First-principles data

hydroxylated α-Al₂O₃(0001), with 15.3 bridging OH per nm², reaction OH* + N2H4 → NHNH2* + H2O (surface group's replacement), A_cell = 1.37 nm² by HSE06-D3(BJ)//r2SCAN+rVV10 (remark: not checked against measurements) -> pre-reaction adsorption energy (negative = energetically favorable) -0.67 eV, net energy change from isolated reactants to isolated products at the most favorable site examined 0.61 eV
InGaZnO₄ (amorphous, quench rate = 270 K/ps), O atom (bonded to 1 In and 2 Ga; 2.39 Å from the defect) at an O vacancy with one H 3.0 Å away (charge -1; as H on metal; the missing O was bonded to 1 In, 1 Ga and 1 Zn; the metals nearest to the vacant site are Zn at 1.6 Å, In at 2.0 Å, Ga at 2.5 Å, Zn at 3.1 Å and Zn at 3.5 Å) by HSE06 on r2SCAN geometries (remark: such values missed their lab check; a learned potential made the glass; it may ionize in a larger cell; metals trap two of the electrons, and in HSE06 such forms are almost never as stable as charge +1; includes a lasting rearrangement of the glass) -> ¹⁷O quadrupolar coupling constant C_Q 6.19 MHz
monolayer GaSe-type AlSe on a polar monolayer of CuInP2Se6, √3×√3 on 1×1 cells, rotated by 30°, the polar layer strained to fit, the polar layer's dipole away from GaSe-type AlSe, which lies on its side without the Cu by optB86b-vdW (remark: not checked against measurements) -> valence band edge referenced to the upper vacuum level -5.857 eV, E_CBM − E_vac (top side) -4.957 eV
F at the coincidence interface of Ir(111) with N-terminated wurtzite AlN(000-1), one solute atom per 0.77 nm², matched at 4:3 surface cells, rotated by 30°, AlN strained by 1% and 1% by PBEsol (remark: not checked against measurements; an idealized interface, with no sites tried inside the AlN) -> solute segregation energy to the lowest-energy site from a substitutional site in bulk Ir (negative if bound) -3.44 eV
quartz (SiO₂) (P3₂21), P_Si-Sn_Si associate, spin magnetic moments of 0 and 1 μB in charge states +1 and 0, respectively by HSE06 -> (+/0) level relative to the valence band maximum 4.89 eV, (+/0) level's depth below the conduction band minimum 2.94 eV
Ti in place of Al at the 180° domain wall on (10-10) in wurtzite AlN, the zigzag inversion boundary IDB*, charge +1, one defect per 185 Å² of wall, wall moving held flat by r2SCAN+rVV10 (remark: not checked against measurements; uncorrected for its images' field, which can attract the wall) -> energy barrier for the DW to step through the point defect, easy direction of motion 5.565 eV, harder-direction activation barrier for a domain-wall step across the defect 5.595 eV, maximum cumulative energy rise as the domain wall passes the defect, easier direction 6.095 eV, overall barrier to wall passage through the defect, higher-barrier direction 6.099 eV
pristine (110) facet of W, ordered monolayer of the phosphonic acid C6H2F5O3P (R-PO(OH)2 → RPO3H* + ½ H2, R = pentafluorophenyl), molecules packed at 3.54 per nm², 2 to a cell by rev-vdW-DF2 (remark: this kind of calculation missed its lab check; such tilts were far too large) -> average cant angle of the tails, measured from the surface normal 7 deg
breaking of the Mo-O bond in a cluster model of MoO₃, MoO₂(OH)-OMoO₂OH, on reaction with F⁻ in the aqueous phase, 1 M etchant, 3 more waters treated explicitly, bond from the metal to the incoming group forms first by ωB97M-V/C-PCM//B3LYP-D4 (remark: this method missed its lab check; includes the metal's uptake of water; the metal may hold too few waters; forms with a further bridge, which can be much lower, were left out) -> intermediate free energy referenced to the free reactants (bond not yet broken, entering group other than water bonded to the metal, 25 °C) -87.0 kJ/mol, free energy of the second transition state (Mo–O bond breaking and hydrogen transfer) with respect to the isolated reactants at 25 °C -46.9 kJ/mol, Gibbs free energy of the product complex relative to the separated reactants at 25 °C -63.7 kJ/mol